[r²SCAN, harmonic] KMgSb (P4/nmm, tetragonal), element: K: lowest zone-center optical phonon frequency (r2SCAN, negative if imaginary) = 80 1/cm, highest q = 0 phonon frequency from the analytic part of the r2SCAN dynamical matrix = 269 1/cm, minimum r2SCAN phonon frequency at cell-doubling zone-boundary points (negative if imaginary) = 27 1/cm, max. imag. phonon freq. (r2SCAN, listed as negative, 0 if none) = 0 1/cm, phonon cutoff frequency from r2SCAN = 276 1/cm, ⟨ωph⟩ (r2SCAN) = 136 1/cm
[r²SCAN+rVV10] YBrCl₄ (P2₁/m, monoclinic): net magnetization = 0.0 μ_B/atom
[DFT-HSE06] Pb(HCO₂)₂ (P2₁2₁2, orthorhombic): calculated Eg = 5.2 eV
[DFT-HSE06] svyatoslavite (CaAl₂Si₂O₈): calculated Eg = 6.6 eV
[DFT-HSE06] RbPN₂ (I-42d, tetragonal): calculated Eg = 4.5 eV
[r²SCAN+rVV10] Ra₂ZrSe₄ (I4/mmm, tetragonal): ε(0) = 38
[r²SCAN+rVV10] K2AgVSe4 (Fddd) (remark: without LO-TO splitting): highest phonon wavenumber at q = 0 (without LO–TO splitting) = 372 1/cm
[the Bethe-Salpeter equation (on r²SCAN's bands)] HT-Li₃InBr₆: BSE binding energy of the lowest singlet exciton = 0.968 eV, first bright exciton energy above S1 = 80 meV, energy spacing from the lowest singlet exciton (S1) to the first nondark one = 80 meV, first bright exciton's total oscillator strength = 0.29 per nm³, oscillator strength f of the lowest-energy bright exciton, maximized over light polarization = 0.9 per nm³, exciton singlet–triplet splitting = 235.4 meV
[r²SCAN+rVV10] AuScSe2 (R-3m): net magnetization = 0.0 μ_B/atom
[DFT-r2SCAN] RbNaZn₃O₄ (Cm, monoclinic): net magnetization = 0.0 μ_B/atom
[DFT-HSE06] CsF₅ (Imm2, orthorhombic): calculated Eg = 4.5 eV
[r²SCAN+rVV10] CsCdSbSe₃ (Cc, monoclinic): net magnetization = 0.0 μ_B/atom